Simulation summary

1. wurtzite Zn₀.₆₇Mg₀.₃₃O doped with Sn (4.17% of cation sites), charge-compensated by cation vacancies (4.17% of cation sites), stress-free, single Zn₂₈Mg₁₆Sn₂O₄₈ special quasirandom structure, collective polarization reversal through the hexagonal-BN-like intermediate: r2SCAN+rVV10 mean distance moved by the anions relative to the cations 0.989 Å, path-averaged dynamical charge of the anion -1.99 e
2. reaction RhCl₃* → RhCl₂* + Cl* on Si-terminated MnP-type RhSi(011) (axes b < a < c) precovered with 12.6 Si per nm², simulation cell of 1.58 nm² in the surface plane: optB88-vdW//rev-vdW-DF2 (remark: the same calculation in rev-vdW-DF2 missed its lab check on clean surfaces' barriers; the surface itself rearranges; the layer rearranges into a higher form than its reference, and a lower one may exist; the search may have missed a lower arrangement of the layer; only an estimate, as no saddle converged) TS energy vs. gas-phase reactant -5.59 eV
3. tetragonal SrTiO3 in I4/mcm, Ir on Ti's site, charge 0, spin 1/2, about C1 symmetry, nucleus: Ti with 6 O at 1.88 to 2.03 Å, 3.91 Å from the atom with the most spin, mean of 2 alike: r2SCAN on HSE06 geometries (remark: not checked against measurements; some of the distortion may be the host's own) e²qQ/h of ⁴⁷Ti -6.08 MHz
4. polar orthorhombic HfO₂ in Pca2₁, La dopant on a Hf site adjacent to a C dopant on an O site, energetically preferred configuration in each charge state: DFT (r2SCAN) (remark: not checked against measurements) P_min (q = -1, EF at VBM), lowest principal value of the elastic dipole tensor Pij (P > 0 for expansion) 15.7 eV, intermediate principal value of the elastic dipole tensor (positive = expansive) for charge state -1, Fermi level at the VBM 20.9 eV, largest elastic dipole eigenvalue at charge -1, Fermi energy at the valence-band maximum (positive if the lattice expands) 33.9 eV
5. InP:N (F-43m, [N] = 1.2×10²¹ cm⁻³, 6.25% of the P sublattice), periodically repeated neutral impurity, at the pure host's r2SCAN+rVV10 lattice constants, SOC not included: DFT (r2SCAN) (remark: not checked against measurements) valence-band shift ΔEv relative to the undoped crystal, aligned at the host cores -0.053 eV, fraction of spectral weight preserved at the valence band edge 93 %, nitrogen character of the valence band edge 3.0 %, doping-induced conduction band edge shift (aligned at the host cores) -0.592 eV, CBM spectral weight 78 %, atom-projected weight of N at the conduction band edge EC 5.3 %
6. SiCl₄ on CoSi(100) (Co/Si termination) precovered by N,N′-diisopropylacetamidinate at 1.3 per nm², 1.56 nm² cell, iPr-amd: N,N'-diisopropylacetamidinate: r2SCAN+rVV10//rev-vdW-DF2 (remark: the same calculation in rev-vdW-DF2 missed its lab check on clean surfaces; the slab's lower magnetic state isn't used; the clean surface's cell may differ in width) adsorption energy relative to that on the clean surface (positive = destabilized) 0.15 eV
7. amorphous In-Ga-Zn oxide (In:Ga:Zn = 3:2:1), O atom (bonded to 1 In, 1 Ga and 1 Zn; 2.33 Å from the defect) at interstitial H (charge +1; as a hydroxyl; nearest metals Zn at 2.3 Å, In at 2.4 Å, In at 2.6 Å, In at 2.7 Å and In at 3.5 Å): DFT (r2SCAN) (remark: not checked against measurements; a learned potential made the glass; without the cell's charged background, about 0.2 eV higher per unit of positive charge; with the core hole its sign may differ) O 1s binding energy shift without final-state effects, relative to the O average in the defect-free film 0.28 eV, initial-state contribution to the O 1s binding energy shift, referenced to the same atom with no defect present 0.29 eV
8. the gas-phase reaction Hf(CH3O)(MeCp)2(CH3) + cyclo[NHSiH2NHSiH2] → Hf(NHSiH2NHSiH2(cyclo[C(CH3)CHCHCHCH]))(CH3O)(MeCp)(CH3), second reactant: a molecular model of a silazane ring of two Si; surface modeled: silicon nitride: transition-state theory with Eckart tunneling on r2SCAN-D4//ωB97X-D3(BJ) (remark: not checked against measurements; another of the model's groups binds in the highest saddle, which may lie too low; a structure keeps a stray imaginary mode; part of the path wasn't followed, so the barrier may be higher) log₁₀[k∞(100 °C)/(cm³ molec⁻¹ s⁻¹)] -27.5, log₁₀[k∞(200 °C)/(cm³ molec⁻¹ s⁻¹)] -25.2, log₁₀[k∞(300 °C)/(cm³ molec⁻¹ s⁻¹)] -23.6, log₁₀[k∞(400 °C)/(cm³ molec⁻¹ s⁻¹)] -22.5
9. β-Si₃N₄(0001) with surface densities of 6.0 nm⁻² for OH and 6.0 nm⁻² for NH, band of the Si-O stretch of OH bonded to Si (4 modes per cell) at the reacting site before the step O-H* + Hf(NMe2)4 → O-Hf(NMe2)3* + HNMe2, lateral cell size 1.5 nm²: rev-vdW-DF2 (remark: not checked against measurements) out-of-plane IR intensity per cell 170 km/mol
10. 2H-WSe2 (P63/mmc) with O on 1% of the Se sites (3.2×10²⁰ cm⁻³), bulk layered crystal, periodic array of neutral dopants, at the undoped r2SCAN+rVV10 lattice, no spin-orbit coupling: TASK on r2SCAN+rVV10 geometries (remark: the same calculation in HSE06 missed its lab check) calculated doping-induced change in the separation of the host-like conduction and valence band edges -0.005 eV
11. V_Si near the interface in SiO₂/4H-SiC model 4, with SiO₂ on both polar faces, in 4H-SiC at a depth of 1.3 Å from its C-face (000-1) interface with SiO₂ (no. 2), 4 C in the site's first shell: hybrid DFT (HSE06) (remark: one site in one model) net spin moment, q = -4 0.00 μB, shortest C-C distance across the vacancy in charge state -4 3.35 Å
12. silicon-doped GaSb (F-43m) with a dopant concentration of 5.5×10²⁰ atoms/cm³ (3.12% of the antimony replaced), periodically arranged neutral dopants, cell fixed to the undoped r2SCAN+rVV10 one: DFT (r2SCAN) average relative lattice constant change expected on relaxing the supercell -0.300 %, (Δa/a)/N_dopant -5.46 Å3